Simulation summary

PbS3 (Aea2); r2SCAN+rVV10; net magnetization 0.00 μB per atom